DFT results

RuCuAl4 [No. 123], (001) biaxial strain, ε = +1%
functional: MACE-MPA-0 (machine-learned potential)
elastic strain energy: 2.511 meV per atom
mean in-plane normal stress in the tension-positive convention: 2.380 GPa

BaSrAu10 [No. 191], under uniaxial strain of +0.8% in the [0001] direction
functional: WC
remark: doubtful: it includes the strain energy of another functional's geometry
elastic strain energy: 0.202 meV per atom

Cu2InGaSe4 [No. 82], (001) biaxial strain, ε = -1%
functional: LDA
elastic strain energy: 1.066 meV per atom
mean in-plane normal stress in the tension-positive convention: -0.771 GPa

TaNbO5 [No. 11], (001) biaxial strain, ε = -4.5%
functional: PET-MAD-S 1.6 (machine-learned potential)
elastic strain energy: 60.47 meV per atom
mean in-plane normal stress in the tension-positive convention: -18.08 GPa

spinel zinc indate, under uniaxial strain of -2% in the [110] direction
functional: PET-OMAD-S (machine-learned potential)
elastic strain energy: 2.466 meV per atom
σ (uniaxial, tension positive): -3.228 GPa

W2MoGe3Si3 [No. 107], under biaxial strain of +2% in the (001) plane, other dimensions fixed
functional: PET-MAD-S 1.6 (machine-learned potential)
elastic strain energy: 15.33 meV per atom
mean in-plane normal stress in the tension-positive convention: 8.337 GPa

Rh5PtB6 [No. 155], under biaxial strain of +1% in the (0001) plane, other dimensions fixed
functional: MACE-MPA-0 (machine-learned potential)
elastic strain energy: 4.479 meV per atom
mean in-plane normal stress in the tension-positive convention: 6.707 GPa

ZrTiI8 [No. 5], (100) biaxial strain, ε = -1%
functional: SevenNet-l3i5+D3(BJ) (machine-learned potential)
elastic strain energy: 0.793 meV per atom
mean in-plane normal stress in the tension-positive convention: -0.351 GPa